DFT results

[r2SCAN ΔSCF on HSE06 geometries] orthorhombic Hf₀.₅Zr₀.₅O₂(100) film on an amorphous SiO₂ substrate, Zr atom (bonded to 6 O at 1.99 to 2.47 Å; 2.3 Å from the defect's centre; 1.5 Å into the orthorhombic Hf0.5Zr0.5O2 from the interface) at an O vacancy (charge +2; 0.4 Å into the orthorhombic Hf0.5Zr0.5O2 from the interface) in a stack (remark: atoms' shifts narrowly missed their lab check; one small model of the interface; the alloy is an ordered stand-in): Zr 3d BE shift with respect to the mean line of pristine o-Hf₀.₅Zr₀.₅O₂ = 0.86 eV
[rev-vdW-DF2] (101) surface of α-cristobalite SiO₂ with 4.9 Q³ silanols/nm², band of the O-H stretch of OH bonded to Ga and Hf (one mode per cell) at the reacting site after the step Hf-O-H* + GaMe3 → Hf-O-GaMe2* + CH4 (earlier: HfCl4 binds at O-H and loses Cl as HCl, then H2O replaces the grafted group's Cl with OH, releasing HCl (three times)), 1.6 nm² cell (remark: not checked against measurements; the product may have lower forms): infrared intensity I_⊥ (per cell, field perpendicular to the surface plane) = 41 km/mol
[DFT (r2SCAN)] Al₂Pt (Fm3̄m, No. 225), fluorite-type structure, in shear on (001) along [110], other stresses relaxed (remark: past the first instability in r2SCAN): energy increase ΔE relative to the unsheared crystal at 31.5% shear strain = 213.1 meV atom⁻¹, energy increase ΔE relative to the unsheared crystal at 35% shear strain = 260.8 meV atom⁻¹, energy increase ΔE relative to the unsheared crystal at 38.5% shear strain = 316.9 meV atom⁻¹, energy increase ΔE relative to the unsheared crystal at 42% shear strain = 380.5 meV atom⁻¹, energy increase ΔE relative to the unsheared crystal at 42.9% shear strain = 396.7 meV atom⁻¹
[harmonic transition-state theory on r2SCAN+rVV10//rev-vdW-DF2] SiH₃CH₃(ads) → SiH₂CH₃(ads) + H(ads) on Si-terminated NiSi₂(111), CH₃-precovered at 5.2 nm⁻², 1.15 nm² cell (remark: the same calculation in rev-vdW-DF2 missed its lab check on clean surfaces' barriers): log10 of the forward rate constant in s⁻¹ at 200 °C = 3.6, log10 of the forward rate constant in s⁻¹ at 300 °C = 4.9, log10 of the forward rate constant in s⁻¹ at 400 °C = 5.9, log10 of the reverse rate constant in s⁻¹ at 300 °C, per site at unit coverages = 0.5, log10 of the reactive sticking coefficient at 300 °C, neglecting site blocking by the layer = -7.7
[r2SCAN+rVV10] HCl-covered tetragonal SrTiO₃(001), SrO-terminated, at 0.8 HCl per nm², starting from the bare surface, 1.21 nm² cell (remark: from a provisional projection): mean ICOHP of the intact back bonds to Sr, Ti before the modification (surface O bonded to 1 H of the added atoms) = -1.90 eV, mean ICOHP of the intact back bonds to Sr, Ti after the modification (surface O bonded to 1 H of the added atoms) = -1.11 eV
[HSE06 on r2SCAN geometries] a-InGaZnO (In:Ga:Zn = 1:3:6), Ga atom (neighbours O at 1.85, 1.85 and 1.88 Å; nearest metal Zn at 2.69 Å; 1.83 Å from the defect) with the most spin in its sphere at an O vacancy holding one H (charge 0; as H on metal; the missing O was bonded to 1 Ga and 3 Zn; nearest metals Zn at 1.6 Å, Ga at 1.8 Å, Zn at 2.2 Å, Zn at 2.7 Å and Zn at 3.5 Å) (remark: a learned potential made the glass; this form is never the stable one in HSE06): s contribution to the local spin moment in the PAW sphere = 0.081 electrons, on-site p spin magnetisation within the PAW radius = 0.100 electrons, d-projected spin population within the atomic PAW sphere = 0.015 electrons
[hybrid DFT (HSE06)] layer of (001)-oriented m-HfO₂ with an amorphous SiO₂ underlayer, Si atom (bonded to 4 O at 1.62 to 1.67 Å; 5.1 Å from the defect's centre; 0.6 Å into the amorphous SiO2 from the interface) at interstitial H (charge +1; 0.6 Å into the amorphous SiO2 from the interface) in a stack (remark: one small model of the interface): Si IAO charge (ground state) = 1.76 e
[r2SCAN+rVV10] amorphous hydrogenated silicon carbide (a-SiC:H) containing 42 at.% hydrogen (Si₄₀C₄₄H₆₀ model), reaction Si-H + H2S → Si-SH + H2 of one molecule with one Si-H bond, at one 1.49 Å bond picked as typical, with the attacked Si bonded to 2 H and 2 C, and the leaving H to 1 Si (remark: the glass is a bond-switching model): zero-point correction ΔE_ZPE for the intact molecule adjacent to the bond before reaction (vs. isolated molecule and pristine glass) = 0.08 eV, zero-point energy correction to the transition-state energy relative to the free gas and the empty glass = -0.02 eV, ΔZPE of reaction (free gas + empty glass → reacted glass + gas-phase by-product) = -0.10 eV
[HSE06 ΔSCF] coherent epitaxial film of Al₀.₂₅Ga₀.₇₅N on the (0001) surface of GaN, Ga atom (bonded to 3 N at 1.95 to 2.00 Å; 1.9 Å from the defect's centre; 6.3 Å into the GaN from the interface at the Ga face (0001) of GaN) at an N vacancy (charge 0; spin moment 1 μB; 6.2 Å into the GaN from the interface at the N face (000-1) of GaN) in a stack (remark: atoms' shifts narrowly missed their lab check; one small model of the interface; the alloy is an ordered stand-in; the mean of any spin-split line; includes a move of the unpaired electrons, which photoemission may not show): change in the same atom's Ga 2p binding energy on introducing the defect = -0.24 eV
[r2SCAN+rVV10] hydroxylated α-Al₂O₃(0001) (15.3 bridging OH/nm²), band of the antisymmetric Hf-O stretch of O bonded to two Al and Hf (mixed with the Al-O stretch of O bonded to two Al and Hf; one mode per cell) at the reacting site after the step O-H* + O-Hf(OH)3* → (O)2Hf(OH)2* + H2O (earlier: HfCl4 binds at O-H and loses Cl as HCl, then H2O replaces the grafted group's Cl with OH, releasing HCl (three times)), 1.4 nm² cell (remark: not checked against measurements; the product may have lower forms; less sure, as it couples to atoms that were held): infrared intensity I_⊥ (per cell, field perpendicular to the surface plane) = 22 km/mol
[r2SCAN+rVV10] fluorinated rutile-type GeO₂(110) bearing 5.6 terminal and 5.6 bridging F per nm², following O-to-F exchange of 1.9 O/nm² (2 F per O), 1.07 nm² cell (remark: a rebuilt layer, which a real surface needn't reach; sensitive to the slab's thickness): mean Bader charge before modification of surface Ge bonded to 1 F of the added atoms = 2.64 e, mean Bader charge of surface Ge bonded to 1 added F, after modification = 2.66 e, mean bond distance ⟨r⟩ before surface treatment for the surviving backbonds to F and O of a surface Ge atom to which the treatment attaches 1 new F = 1.890 Å, modified-surface average length of uncleaved back bonds to fluorine and oxygen, for surface germanium bound to 1 of the introduced fluorine atoms = 1.875 Å
[RPBE//rev-vdW-DF2] CH₃OH adsorbate on Ir(111) precovered with acetylacetonate (acac) at an areal density of 3.1 nm⁻², 1.61 nm² cell, acac: acetylacetonate (remark: the same calculation in rev-vdW-DF2 missed its lab check on clean surfaces; the layer has a lower arrangement that the search missed; the search may have missed a lower arrangement of the layer; the clean surface's cell may differ in width; it binds differently on the clean surface): change in adsorption energy relative to the clean surface (positive = weaker binding) = 0.11 eV